GGA-PBEsol predicts that KCrCl3 [Pm-3m] has a density of 2.834 g/cm³, a mean distance to the nearest neighbour of 2.638 Å, a lattice constant a of 4.872 Å and a mean distance from the Cl site to its 2 nearest neighbours of 2.436 Å.
GGA-PBE predicts that WVO4 [Cmmm] has a density of 7.614 g/cm³, a mean distance to the nearest neighbour of 1.966 Å, a lattice constant a of 6.644 Å, a lattice constant b of 6.852 Å, a lattice constant c of 2.862 Å and a mean distance from the V site to its 6 nearest neighbours of 1.990 Å.
GGA-PBEsol gives InLiO [P4/mmm] a density of 5.758 g/cm³, a mean distance to the nearest neighbour of 2.150 Å, a lattice constant a of 2.984 Å, a lattice constant c of 4.462 Å and a mean distance from the Li site to its 4 nearest neighbours of 2.110 Å.
PBE+D3(BJ) gives ordered MoSe1.5Te0.5 [P-3m1] a density of 7.405 g/cm³, a mean distance to the nearest neighbour of 2.563 Å, a lattice constant a of 3.331 Å and a lattice constant c of 25.96 Å.
GGA-PBEsol gives YSc2Ga3N6 [P3m1] a density of 6.040 g/cm³, a mean distance to the nearest neighbour of 2.191 Å, a lattice constant a of 3.152 Å, a lattice constant c of 15.09 Å and a mean distance from the Ga site to its 6 nearest neighbours of 2.170 Å.
GGA-PBEsol gives Na3Ag2F5 [I4/mmm] a density of 4.738 g/cm³, a mean distance to the nearest neighbour of 2.294 Å, a lattice constant a of 3.339 Å, a lattice constant c of 23.87 Å and a mean distance from the Ag site to its 6 nearest neighbours of 2.443 Å.
GGA-PBEsol gives CsKSiF6 [F-43m] (-0.75% strain applied along the [110] axis) a density of 3.348 g/cm³, a mean distance to the nearest neighbour of 2.004 Å, a shortest distance from F to its first shell of neighbours of 1.711 Å, a longest distance from F to its first shell of neighbours of 1.712 Å and a mean transverse strain of 0.271 %.
GGA-PBEsol predicts that YMg2 [P6/mmm] has a density of 3.003 g/cm³, a mean distance to the nearest neighbour of 3.084 Å, a lattice constant a of 5.195 Å, a lattice constant c of 3.253 Å and a mean distance from the Mg site to its 3 nearest neighbours of 2.999 Å.
GGA-PBE predicts that FeYAsS [P4/nmm] (antiferromagnetic order between adjacent (100) planes) has a density of 5.422 g/cm³ and a mean distance to the nearest neighbour of 2.536 Å.
GGA-PBEsol predicts that Sr2AlNbO6 (strontium aluminum niobate) [P4/mmm] has a density of 5.440 g/cm³, a mean distance to the nearest neighbour of 2.076 Å, a lattice constant a of 3.919 Å, a lattice constant c of 7.772 Å and a mean distance from the Al site to its 5 nearest neighbours of 1.950 Å.
rev-vdW-DF2 predicts that ordered Sc2Se0.5Te2.5 [R-3m] has a density of 5.284 g/cm³, a mean distance to the nearest neighbour of 2.852 Å, a lattice constant a of 4.038 Å, a lattice constant c of 59.87 Å and a mean distance from the Sc site to its 6 nearest neighbours of 2.886 Å.
PBE+D3(BJ) gives HfO2 (hafnium dioxide) [P-3m1] (remark: doubtful) a density of 8.249 g/cm³. In experiments on HfO2 (phase not stated), the density is 10.108 g/cm³ (X-ray diffraction).
GGA-PBEsol gives MnAu [Pm-3m] (remark: not the ground state) a density of 13.16 g/cm³, a mean distance to the nearest neighbour of 2.743 Å, a lattice constant a of 3.167 Å and a mean distance from the Mn site to its 8 nearest neighbours of 2.743 Å. Experimentally, it has a = 3.255 Å (β, CsCl type).
GGA-PBEsol predicts that YLaSi2O7 [C2] has a density of 4.382 g/cm³, a mean distance to the nearest neighbour of 1.758 Å, a lattice constant a of 7.067 Å, a lattice constant b of 9.135 Å, a lattice constant c of 4.734 Å and a β of the conventional cell of 100.9 °.
rev-vdW-DF2 predicts that MoSeTe [Imm2] (Imm2 configuration, 55% heteroatomic pairs) has a density of 7.225 g/cm³, a mean distance to the nearest neighbour of 2.604 Å, a lattice constant a of 3.417 Å, a lattice constant b of 27.58 Å and a lattice constant c of 5.903 Å.
GGA-PBEsol predicts that RbAlO2 (rubidium aluminate) [Fd-3m] (biaxially strained by +1.6% in the (001) plane) has a density of 3.654 g/cm³, a mean distance to the nearest neighbour of 2.131 Å, a shortest distance from Rb to its first shell of neighbours of 3.284 Å, a longest distance from Rb to its first shell of neighbours of 3.495 Å and a strain normal to the (001) plane of -2.248 %.